Calculated properties

Calculations on O-site Cl (Cl_O) (site 2 of 2) in AlGaO₃ (space group R3) (sublattice concentration 1/24) with DFT (PBE) (remark: doubtful: it includes the strain energy of another functional's geometry) yield a ΔE_sub of 4.87 eV.

Calculations on vanadium-site Bi (Bi_V) in CN₂Ti₂V (space group P3̄m1) (sublattice concentration 1/4) with r2SCAN meta-GGA (remark: doubtful: it includes the strain energy of another functional's geometry) yield a ΔE_sub of 6.76 eV.

Calculations on C-site Ge (Ge_C) (next to 6 Ta) in Al₂C₂Ta₃Ti (space group P3m1) (sublattice concentration 1/8) with MACE-MPA-0 (machine-learned potential) yield a ΔE_sub of 4.77 eV.

With DFT (PBEsol), we obtain for Sb-site Te (Te_Sb) (next to 1 Ga and 3 In) in AsGaIn₂Sb₂ (space group P3m1) (sublattice concentration 1/12) (remark: doubtful) a ΔE_sub of -0.14 eV.

Calculations on Ga-site Zn (Zn_Ga) in spinel cadmium gallate (sublattice concentration 1/8) with DFT (PBE) yield a ΔE_sub of 2.70 eV.

Calculations on Zr-site La (La_Zr) in F₆VZr (space group I4/mmm) (sublattice concentration 1/4) with DFT (PBEsol) yield a ΔE_sub of -0.72 eV.

Calculations on N-site C (C_N) in willemite-II silicon nitride (sublattice concentration 1/16) with DFT (PBEsol) yield a ΔE_sub of 3.40 eV.

With r2SCAN meta-GGA, we obtain for Ga substituting for Sn in Si4Ge3Sn (space group R3m) (1 in 4) (remark: doubtful: it includes the strain energy of another functional's geometry) a ΔE_sub of -0.32 eV.

With DFT (PBEsol), we obtain for O-site N (N_O) (next to 2 Hf) in ordered BaHf₀.₅Zr₀.₅O₃ (space group P4/mmm) (sublattice concentration 1/18) a ΔE_sub of 5.50 eV.

With PET-OMat-S (machine-learned potential), we obtain for Zr substituting for Nb in Ta2NbSi6 (space group C222) (1 in 4) a ΔE_sub of 0.20 eV.

Calculations on La substituting for Zr in rutile-type ZrO2 (space group P42/mnm) (1 in 8) with PET-OMat-S (machine-learned potential) yield a ΔE_sub of 3.05 eV.

With DFT (PBE), we obtain for Al-site Ti (Ti_Al) (6-fold site) in Al₃N₄Y (space group C2/m) (sublattice concentration 1/12) a ΔE_sub of -0.37 eV.

With PET-OMat-S (machine-learned potential), we obtain for Cd-site Al (Al_Cd) in ordered Cd₀.₅Zn₀.₅S₀.₅Se₀.₅ (space group Pmm2) (sublattice concentration 1/8) a ΔE_sub of -0.26 eV.

With MACE-MPA-0 (machine-learned potential), we obtain for Rh-site Pt (Pt_Rh) in cubic Laves phase CaRh₂ (sublattice concentration 1/16) a ΔE_sub of -0.96 eV.

Calculations on Sc-site Pb (Pb_Sc) (site 2 of 2) in InN₄Sc₂Y (space group I4̄m2) (sublattice concentration 1/8) with DFT (PBE) yield a ΔE_sub of 6.58 eV.

Calculations on Zn-site Ga (Ga_Zn) (site 4 of 6) in S₅SeZn₆ (space group P3m1) (sublattice concentration 1/18) with MACE-MPA-0+D3(BJ) (machine-learned potential) yield a ΔE_sub of 0.49 eV.